First-principles data

crystal	case	functional	remark	result
wurtzite ZnO(0001) capacitor with Re(0001) electrodes under short-circuit boundary conditions	thickness 8 cation planes, hcp Re electrodes strained to the film's lattice, monodomain	r2SCAN+rVV10	not checked against measurements; an interface reacted; a band edge is near the Fermi level in r2SCAN+rVV10, so carriers may spill into the film	normal component of the zero-field polarization for the geometry of the film's central layers, measured from the centrosymmetric layered hexagonal structure 87.4 μC/cm²; electric displacement at the centre of the film 89.4 μC/cm²
shorted metal-ferroelectric-metal structure of Pca2_1 Hf$_{0.5}$Zr$_{0.5}$O$_{2}$(001) with N-terminated TiN(111) as top and bottom electrodes	d = 6 cation planes, ordered cation sublattice, B1-phase TiN strained to be commensurate with the film, one domain, abrupt junctions, P referred to the cubic fluorite parent phase	r2SCAN+rVV10	not checked against measurements; rough, as the film has no bulk-like middle; an electrode reconstructed	out-of-plane zero-field polarization of the structure at the film center, relative to cubic fluorite 71.0 μC/cm²; mid-film strain along the film normal, referenced to bulk with identical in-plane lattice constants -1.8 %
a shorted capacitor of monoclinic (P21/c) ZrO2 (001) between Ta-ended TaN(111) electrodes	8 cation planes thick, clamped to the polar phase's lattice, twofold axis a along the polar phase's long axis, rock-salt TaN strained to fit the film, abrupt single-domain model	r2SCAN+rVV10	not checked against measurements	out-of-plane zero-field polarization of the structure at the film center, relative to cubic fluorite 0.0 μC/cm²; electric displacement at the centre of the film 0.0 μC/cm²; mid-film strain along the film normal, referenced to bulk with identical in-plane lattice constants 0.2 %
shorted metal/ferroelectric/metal capacitor with a tetragonal BaTiO$_{3}$ (001) film (space group P4mm) between a SrO-ended SrRuO$_{3}$(001) bottom contact and an Ir(001) top contact	thickness 17 cation planes, TiO$_{2}$ ending, SrRuO$_{3}$ (cubic perovskite) and Ir (fcc) strained to fit the film, abrupt monodomain, downward polarization	r2SCAN+rVV10	not checked against measurements; a band edge is near the Fermi level in r2SCAN+rVV10, so carriers may spill into the film	zero-field polarization P$_{z}$ of the local structure in the middle of the film 31.5 μC/cm²
a shorted capacitor of tetragonal (P4mm) PbTiO3 (001) on SrO-ended SrRuO3(001) and under Pd(001)	17 cation planes thick, ending in TiO2, cubic perovskite SrRuO3 and fcc Pd strained to fit the film, abrupt single-domain model, polarized toward the top interface	r2SCAN+rVV10	not checked against measurements; a band edge is near the Fermi level in r2SCAN+rVV10, so carriers may spill into the film	zero-field polarization P$_{z}$ of the local structure in the middle of the film 43.3 μC/cm²